Relaxed structures from a DFT study of an N vacancy near the interface of pseudomorphic Al0.5Ga0.5N on GaN(0001)

They can include metastable forms and reference structures, such as a clean host or a free molecule. Learned potentials proposed many of the starting structures, and made any amorphous part.

A periodic cell (Al80Ga240N319, charge +2, net moment 1 μB), relaxed in HSE06:
639
Lattice="12.7344 11.0283 0 -12.7344 11.0283 0 0 0 25.6158" pbc="T T T"
N 0.002 1.839 0.732
N -4.778 4.595 0.682
N -1.59 4.596 0.73
N 1.59 4.593 0.687
N 4.776 4.596 0.732
N -6.37 7.352 0.684
N -3.183 7.354 0.727
N -0.003 7.351 0.683
N 3.185 7.353 0.729
N 6.364 7.351 0.683
N -11.141 10.112 0.732
N -7.962 10.11 0.687
N -4.775 10.111 0.729
N -1.595 10.108 0.682
N 1.593 10.11 0.726
N 4.773 10.108 0.681
N 7.96 10.111 0.727
N 11.14 10.109 0.686
N -9.554 12.866 0.689
N -6.367 12.868 0.732
N -3.187 12.865 0.683
N 0.001 12.868 0.726
N 3.181 12.866 0.681
N 6.368 12.868 0.726
N 9.548 12.866 0.684
N -4.779 15.622 0.685
N -1.591 15.625 0.727
N 1.589 15.623 0.682
N 4.776 15.625 0.726
N -3.183 18.382 0.727
N -0.003 18.38 0.684
N 3.185 18.383 0.729
Ga -3.19 3.674 1.337
Ga 3.178 3.674 1.343
Ga -4.781 6.431 1.337
Ga 1.586 6.431 1.339
Ga -6.373 9.187 1.339
Ga -0.006 9.188 1.336
Ga 3.188 9.195 1.349
Ga 6.361 9.188 1.336
Ga -7.965 11.945 1.343
Ga -1.597 11.945 1.335
Ga 4.769 11.945 1.335
Ga 11.136 11.945 1.34
Ga 1.596 11.951 1.348
Ga 7.962 11.951 1.349
Ga -3.189 14.702 1.337
Ga 0.005 14.707 1.349
Ga 3.178 14.701 1.335
Ga 6.371 14.707 1.349
Ga -4.781 17.459 1.337
Ga 1.586 17.458 1.337
Ga -0.006 20.215 1.34
Ga 0.004 3.68 1.354
Ga -1.588 6.437 1.351
Ga 4.78 6.437 1.353
Ga -9.547 9.193 1.354
Ga -3.179 9.193 1.35
Ga 9.554 9.193 1.351
Ga -11.139 11.95 1.357
Ga -4.77 11.95 1.353
Ga -6.363 14.708 1.354
Ga -1.588 17.464 1.35
Ga 4.78 17.464 1.35
N -3.186 3.676 3.297
N 0.002 3.677 3.31
N 3.181 3.675 3.304
N -4.778 6.433 3.296
N -1.591 6.435 3.305
N 1.589 6.432 3.299
N 4.776 6.434 3.307
N -9.55 9.192 3.31
N -6.37 9.19 3.3
N -3.182 9.192 3.305
N -0.003 9.19 3.296
N 3.185 9.192 3.304
N 6.364 9.19 3.296
N 9.552 9.192 3.305
N -11.141 11.949 3.312
N -7.962 11.947 3.304
N -4.775 11.949 3.308
N -1.594 11.946 3.296
N 1.593 11.949 3.303
N 4.773 11.947 3.295
N 7.96 11.949 3.304
N 11.141 11.947 3.3
N -6.367 14.706 3.31
N -3.186 14.704 3.297
N 0.001 14.706 3.303
N 3.181 14.704 3.295
N 6.368 14.706 3.304
N -4.778 17.461 3.297
N -1.591 17.463 3.305
N 1.589 17.461 3.297
N 4.776 17.463 3.305
N -0.002 20.218 3.3
Ga -0.002 1.838 3.935
Ga -4.776 4.596 3.934
Ga -1.595 4.596 3.931
Ga 1.592 4.597 3.938
Ga 4.774 4.596 3.935
Ga -6.367 7.352 3.934
Ga -3.186 7.352 3.931
Ga -0.001 7.354 3.934
Ga 3.182 7.354 3.931
Ga 6.368 7.354 3.934
Ga -11.145 10.109 3.935
Ga -7.958 10.11 3.938
Ga -4.776 10.109 3.931
Ga -1.591 10.11 3.933
Ga 1.59 10.11 3.93
Ga 4.775 10.111 3.933
Ga 7.957 10.11 3.93
Ga 11.142 10.11 3.935
Ga -9.551 12.867 3.941
Ga -6.368 12.866 3.935
Ga -3.182 12.867 3.933
Ga -0.001 12.866 3.929
Ga 3.184 12.867 3.932
Ga 6.365 12.866 3.929
Ga 9.55 12.868 3.934
Ga -4.774 15.625 3.934
Ga -1.593 15.623 3.93
Ga 1.592 15.623 3.933
Ga 4.773 15.622 3.93
Ga -3.185 18.38 3.931
Ga 0 18.38 3.934
Ga 3.182 18.379 3.931
N 0 1.837 5.899
N -4.776 4.596 5.893
N -1.594 4.596 5.893
N 1.592 4.596 5.9
N 4.773 4.595 5.898
N -6.368 7.352 5.893
N -3.185 7.352 5.891
N -0.001 7.353 5.893
N 3.182 7.354 5.892
N 6.367 7.354 5.893
N -11.144 10.111 5.899
N -7.959 10.111 5.9
N -4.776 10.109 5.892
N -1.592 10.11 5.892
N 1.59 10.11 5.89
N 4.775 10.11 5.892
N 7.958 10.11 5.891
N 11.142 10.11 5.894
N -9.551 12.867 5.905
N -6.369 12.865 5.898
N -3.183 12.867 5.893
N -0.001 12.866 5.89
N 3.183 12.867 5.891
N 6.366 12.867 5.89
N 9.55 12.867 5.894
N -4.775 15.625 5.893
N -1.592 15.623 5.891
N 1.592 15.624 5.892
N 4.774 15.623 5.89
N -3.184 18.381 5.891
N 0 18.38 5.894
N 3.182 18.38 5.892
Ga -3.186 3.677 6.522
Ga -0.004 3.678 6.521
Ga 3.183 3.677 6.528
Ga -4.776 6.433 6.522
Ga -1.594 6.434 6.521
Ga 1.591 6.438 6.521
Ga 4.774 6.438 6.52
Ga -9.552 9.187 6.521
Ga -6.365 9.188 6.521
Ga -3.183 9.19 6.521
Ga 0 9.192 6.521
Ga 3.182 9.193 6.521
Ga 6.366 9.193 6.521
Ga 9.548 9.19 6.521
Ga -11.144 11.947 6.528
Ga -7.959 11.948 6.528
Ga -4.773 11.946 6.52
Ga -1.59 11.948 6.521
Ga 1.591 11.948 6.521
Ga 4.774 11.949 6.521
Ga 7.956 11.948 6.521
Ga 11.139 11.947 6.522
Ga -6.365 14.706 6.52
Ga -3.182 14.705 6.521
Ga 0 14.704 6.521
Ga 3.183 14.704 6.521
Ga 6.365 14.704 6.521
Ga -4.775 17.463 6.521
Ga -1.593 17.461 6.521
Ga 1.591 17.46 6.522
Ga 4.774 17.459 6.521
Ga -0.003 20.217 6.522
N -3.185 3.676 8.483
N -0.004 3.678 8.486
N 3.183 3.675 8.501
N -4.775 6.433 8.482
N -1.593 6.434 8.485
N 1.591 6.437 8.482
N 4.775 6.438 8.484
N -9.552 9.187 8.486
N -6.365 9.188 8.482
N -3.184 9.19 8.484
N 0 9.192 8.482
N 3.182 9.192 8.484
N 6.366 9.193 8.481
N 9.549 9.191 8.485
N -11.142 11.948 8.503
N -7.961 11.949 8.501
N -4.773 11.946 8.484
N -1.591 11.948 8.481
N 1.591 11.948 8.483
N 4.774 11.948 8.481
N 7.956 11.948 8.484
N 11.139 11.947 8.484
N -6.365 14.707 8.485
N -3.183 14.705 8.481
N -0.001 14.704 8.483
N 3.183 14.704 8.481
N 6.366 14.704 8.483
N -4.776 17.463 8.482
N -1.594 17.461 8.484
N 1.591 17.461 8.482
N 4.775 17.46 8.485
N -0.003 20.217 8.484
Ga -0.012 1.841 9.106
Ga -4.778 4.595 9.11
Ga -1.599 4.598 9.112
Ga 1.584 4.604 9.101
Ga 4.782 4.603 9.102
Ga -6.366 7.348 9.11
Ga -3.186 7.352 9.113
Ga -0.002 7.357 9.109
Ga 3.181 7.357 9.111
Ga 6.37 7.358 9.108
Ga -11.147 10.099 9.106
Ga -7.956 10.099 9.101
Ga -4.774 10.107 9.111
Ga -1.591 10.111 9.11
Ga 1.59 10.111 9.113
Ga 4.775 10.113 9.11
Ga 7.956 10.11 9.112
Ga 11.139 10.108 9.109
Ga -9.551 12.867 9.117
Ga -6.358 12.869 9.102
Ga -3.178 12.868 9.108
Ga 0 12.866 9.113
Ga 3.184 12.867 9.11
Ga 6.363 12.866 9.113
Ga 9.546 12.868 9.109
Ga -4.769 15.628 9.108
Ga -1.591 15.622 9.112
Ga 1.592 15.621 9.11
Ga 4.773 15.62 9.113
Ga -3.185 18.381 9.112
Ga -0.001 18.377 9.109
Ga 3.181 18.373 9.112
N -0.015 1.84 11.078
N -4.776 4.596 11.071
N -1.598 4.595 11.078
N 1.583 4.606 11.069
N 4.784 4.605 11.073
N -6.366 7.35 11.072
N -3.188 7.351 11.077
N -0.002 7.357 11.072
N 3.18 7.353 11.078
N 6.372 7.358 11.07
N -11.149 10.097 11.078
N -7.955 10.097 11.069
N -4.778 10.107 11.078
N -1.591 10.111 11.071
N 1.588 10.109 11.076
N 4.776 10.112 11.071
N 7.956 10.11 11.076
N 11.143 10.11 11.073
N -9.549 12.868 11.133
N -6.356 12.87 11.073
N -3.177 12.869 11.07
N -0.002 12.865 11.076
N 3.185 12.868 11.07
N 6.362 12.866 11.076
N 9.548 12.869 11.072
N -4.77 15.627 11.071
N -1.594 15.621 11.076
N 1.594 15.623 11.071
N 4.771 15.621 11.076
N -3.186 18.38 11.076
N 0.001 18.378 11.072
N 3.18 18.376 11.078
Ga -3.192 3.676 11.709
Ga -0.008 3.683 11.695
Ga 3.182 3.723 11.655
Ga -4.778 6.429 11.71
Ga -1.594 6.437 11.698
Ga 1.584 6.447 11.708
Ga 4.781 6.451 11.694
Ga -9.55 9.18 11.695
Ga -6.361 9.178 11.708
Ga -3.179 9.19 11.698
Ga -0.003 9.194 11.71
Ga 3.184 9.198 11.698
Ga 6.364 9.195 11.709
Ga 9.547 9.19 11.698
Ga -11.179 11.927 11.656
Ga -7.921 11.924 11.655
Ga -4.758 11.945 11.694
Ga -1.589 11.946 11.709
Ga 1.594 11.95 11.699
Ga 4.77 11.948 11.71
Ga 7.954 11.949 11.698
Ga 11.124 11.943 11.707
Ga -6.355 14.712 11.691
Ga -3.181 14.704 11.709
Ga 0.003 14.704 11.699
Ga 3.18 14.701 11.711
Ga 6.366 14.704 11.7
Ga -4.776 17.464 11.708
Ga -1.593 17.459 11.698
Ga 1.588 17.454 11.709
Ga 4.777 17.457 11.699
Ga -0.014 20.206 11.707
N -3.215 3.66 13.681
N 0.031 3.693 13.659
N 3.158 3.677 13.672
N -4.807 6.416 13.681
N 1.561 6.415 13.683
N -1.562 6.451 13.657
N 4.806 6.454 13.656
N -9.522 9.21 13.659
N -6.399 9.174 13.683
N -3.153 9.208 13.657
N -0.031 9.173 13.681
N 3.213 9.208 13.657
N 6.336 9.175 13.68
N 9.579 9.208 13.657
N -7.972 11.926 13.672
N -1.621 11.929 13.68
N 4.743 11.93 13.68
N 11.11 11.93 13.683
N -11.124 11.959 13.664
N -4.742 11.965 13.656
N 1.622 11.965 13.657
N 7.986 11.966 13.656
N -6.335 14.723 13.655
N -3.214 14.687 13.68
N 0.03 14.722 13.657
N 3.153 14.687 13.681
N 6.396 14.723 13.657
N -4.806 17.445 13.68
N 1.561 17.444 13.681
N -1.564 17.478 13.656
N 4.804 17.48 13.657
N -0.032 20.201 13.683
Al -9.542 12.872 13.858
Al 1.58 4.602 14.247
Al -7.96 10.097 14.247
Ga -0.019 1.847 14.259
Al -4.781 4.595 14.259
Ga -1.599 4.601 14.272
Ga 4.796 4.612 14.256
Al -6.369 7.346 14.256
Ga -3.184 7.354 14.273
Al -0.006 7.356 14.256
Ga 3.185 7.362 14.27
Al 6.371 7.359 14.257
Ga -11.145 10.09 14.259
Ga -4.768 10.108 14.269
Al -1.592 10.11 14.259
Ga 1.593 10.114 14.273
Al 4.773 10.112 14.26
Ga 7.958 10.113 14.272
Al 11.134 10.105 14.257
Ga -6.343 12.877 14.256
Al -3.175 12.867 14.256
Ga 0.005 12.868 14.273
Al 3.181 12.866 14.261
Ga 6.364 12.869 14.273
Al 9.539 12.868 14.255
Al -4.767 15.628 14.258
Ga -1.587 15.623 14.272
Al 1.591 15.619 14.26
Ga 4.776 15.622 14.273
Ga -3.181 18.382 14.272
Al -0.004 18.371 14.255
Ga 3.185 18.372 14.272
N 0.014 1.855 16.226
N -4.81 4.577 16.157
N -1.56 4.609 16.233
N 1.561 4.564 16.151
N 4.813 4.617 16.223
N -6.403 7.333 16.155
N -0.036 7.332 16.155
N 6.341 7.338 16.155
N -3.157 7.368 16.233
N 3.212 7.367 16.233
N -11.122 10.115 16.226
N -8.002 10.099 16.151
N -4.749 10.127 16.233
N -1.626 10.091 16.157
N 1.619 10.125 16.233
N 4.742 10.09 16.158
N 7.987 10.128 16.232
N 11.107 10.09 16.158
N 3.15 12.848 16.158
N -6.33 12.889 16.223
N -3.21 12.85 16.155
N 0.03 12.883 16.232
N 6.391 12.885 16.232
N 9.507 12.853 16.154
N -4.809 15.604 16.156
N -1.564 15.637 16.232
N 1.559 15.605 16.158
N 4.802 15.642 16.233
N -3.155 18.396 16.232
N -0.034 18.352 16.154
N 3.211 18.403 16.233
Ga -3.2 3.675 16.805
Al -0.008 3.682 16.809
Ga -4.783 6.424 16.804
Al -1.592 6.437 16.8
Ga 1.572 6.463 16.808
Al 4.793 6.471 16.801
Al -9.55 9.182 16.809
Ga -6.353 9.159 16.808
Al -3.173 9.19 16.799
Ga -0.011 9.192 16.804
Al 3.188 9.202 16.799
Ga 6.357 9.194 16.804
Al 9.545 9.189 16.8
Al -4.734 11.945 16.801
Ga -1.592 11.942 16.804
Ga 4.762 11.944 16.803
Ga 11.08 11.933 16.808
Al 1.598 11.951 16.799
Al 7.95 11.952 16.799
Al -6.347 14.717 16.807
Ga -3.187 14.701 16.804
Al 0.007 14.706 16.799
Ga 3.174 14.697 16.803
Al 6.368 14.707 16.799
Ga 1.583 17.448 16.805
Ga -4.781 17.459 16.804
Al -1.592 17.455 16.799
Al 4.777 17.46 16.8
Ga -0.044 20.173 16.808
Ga 3.183 3.866 16.867
Al -11.366 11.82 16.885
Ga -7.796 11.853 16.867
N 0.032 3.695 18.694
N 4.809 6.45 18.69
N -1.559 6.453 18.692
N -9.519 9.211 18.694
N -3.153 9.211 18.692
N 3.217 9.207 18.692
N 9.584 9.21 18.692
N -11.114 11.965 18.695
N -4.745 11.969 18.69
N 1.625 11.966 18.692
N 7.992 11.967 18.692
N -6.334 14.724 18.693
N 0.033 14.724 18.692
N 6.4 14.725 18.692
N -1.559 17.481 18.692
N 4.808 17.483 18.692
N -3.216 3.658 18.761
N 3.151 3.657 18.76
N -4.809 6.416 18.761
N 1.559 6.411 18.759
N -6.403 9.175 18.759
N -0.033 9.171 18.76
N 6.334 9.172 18.761
N -7.992 11.93 18.76
N -1.625 11.929 18.76
N 4.742 11.928 18.761
N 11.11 11.93 18.76
N -3.216 14.686 18.761
N 3.151 14.686 18.761
N -4.808 17.443 18.761
N 1.559 17.444 18.761
N -0.032 20.201 18.76
Al -4.786 4.592 19.335
Ga -1.595 4.607 19.34
Al -6.374 7.343 19.337
Ga -3.178 7.358 19.337
Al -0.011 7.353 19.337
Ga 3.191 7.363 19.341
Al 6.365 7.354 19.337
Ga -4.764 10.113 19.341
Al -1.598 10.107 19.335
Ga 1.599 10.116 19.336
Al 4.768 10.108 19.334
Ga 7.964 10.115 19.337
Al 11.13 10.103 19.341
Al -9.56 12.862 19.335
Al -3.183 12.865 19.337
Ga 0.01 12.871 19.336
Al 3.177 12.863 19.334
Ga 6.371 12.872 19.336
Al 9.534 12.866 19.339
Al -4.772 15.625 19.338
Ga -1.581 15.627 19.337
Al 1.585 15.617 19.334
Ga 4.782 15.625 19.336
Ga -3.175 18.386 19.338
Al -0.009 18.369 19.339
Ga 3.191 18.373 19.34
Ga -0.019 1.859 19.362
Al 1.564 4.602 19.352
Ga 4.807 4.614 19.358
Ga -11.135 10.084 19.362
Al -7.968 10.084 19.352
Ga -6.336 12.886 19.358
N -4.811 4.576 21.224
N 1.557 4.573 21.229
N -6.404 7.335 21.225
N -0.035 7.33 21.225
N 6.33 7.33 21.225
N -7.997 10.092 21.229
N -1.628 10.089 21.224
N 4.739 10.088 21.224
N 11.107 10.09 21.226
N -9.588 12.846 21.214
N -3.222 12.846 21.224
N 3.147 12.846 21.224
N 9.516 12.846 21.226
N -4.813 15.602 21.225
N 1.556 15.605 21.224
N -0.036 18.362 21.226
N 0.029 1.856 21.301
N -1.561 4.612 21.295
N 4.804 4.611 21.299
N -3.154 7.37 21.294
N 3.213 7.368 21.294
N -11.113 10.128 21.301
N -4.747 10.128 21.294
N 1.621 10.126 21.293
N 7.988 10.127 21.294
N -6.34 12.884 21.299
N 0.029 12.884 21.293
N 6.397 12.884 21.293
N -1.563 15.641 21.294
N 4.805 15.642 21.293
N -3.155 18.398 21.294
N 3.213 18.4 21.295
Ga -3.197 3.671 21.87
Al 0.001 3.683 21.879
Ga 3.171 3.67 21.877
Ga -4.786 6.427 21.868
Al -1.588 6.438 21.87
Ga 1.58 6.432 21.874
Al 4.78 6.441 21.875
Al -9.546 9.189 21.879
Ga -6.375 9.182 21.874
Al -3.177 9.193 21.869
Ga -0.011 9.186 21.867
Al 3.188 9.196 21.869
Ga 6.355 9.186 21.868
Al 9.553 9.193 21.87
Ga -7.971 11.941 21.877
Al -4.766 11.949 21.875
Ga -1.601 11.941 21.867
Ga 4.764 11.942 21.866
Ga 11.125 11.939 21.877
Al -11.138 11.951 21.878
Al 1.597 11.951 21.867
Al 7.961 11.951 21.869
Al -6.359 14.71 21.879
Ga -3.193 14.698 21.869
Al 0.005 14.707 21.868
Ga 3.172 14.698 21.866
Al 6.371 14.708 21.868
Ga -4.786 17.457 21.87
Al -1.588 17.464 21.87
Ga 1.58 17.453 21.87
Al 4.78 17.463 21.87
Ga -0.017 20.209 21.877
N -3.218 3.657 23.824
N 0.035 3.696 23.766
N 3.149 3.655 23.825
N -4.811 6.415 23.823
N 1.557 6.413 23.825
N -1.557 6.453 23.762
N 4.809 6.452 23.764
N -9.517 9.212 23.766
N -6.403 9.172 23.825
N -3.15 9.211 23.761
N -0.035 9.17 23.822
N 3.218 9.21 23.76
N 6.333 9.17 23.822
N 9.586 9.211 23.762
N -7.995 11.929 23.825
N -1.627 11.928 23.822
N 4.741 11.928 23.821
N 11.109 11.928 23.827
N -11.107 11.969 23.764
N -4.743 11.968 23.764
N 1.626 11.967 23.759
N 7.994 11.968 23.761
N -6.334 14.725 23.766
N -3.219 14.685 23.823
N 0.034 14.725 23.76
N 3.149 14.685 23.822
N 6.402 14.725 23.76
N -4.81 17.442 23.823
N 1.557 17.443 23.824
N -1.557 17.483 23.761
N 4.809 17.483 23.761
N -0.034 20.2 23.827
Ga 0.004 1.842 24.4
Al -4.781 4.594 24.401
Ga -1.589 4.6 24.397
Al 1.587 4.594 24.407
Ga 4.78 4.599 24.4
Al -6.372 7.35 24.403
Ga -3.179 7.356 24.394
Al -0.005 7.351 24.403
Ga 3.188 7.357 24.396
Al 6.363 7.351 24.403
Ga -11.138 10.112 24.4
Al -7.963 10.107 24.407
Ga -4.77 10.112 24.397
Al -1.596 10.108 24.401
Ga 1.596 10.113 24.392
Al 4.771 10.108 24.4
Ga 7.963 10.113 24.393
Al 11.137 10.107 24.406
Al -9.556 12.864 24.411
Ga -6.362 12.87 24.4
Al -3.187 12.865 24.403
Ga 0.005 12.87 24.392
Al 3.179 12.864 24.399
Ga 6.371 12.87 24.392
Al 9.545 12.865 24.404
Al -4.778 15.622 24.405
Ga -1.586 15.627 24.393
Al 1.587 15.621 24.401
Ga 4.78 15.626 24.392
Ga -3.179 18.384 24.394
Al -0.005 18.377 24.404
Ga 3.188 18.382 24.397
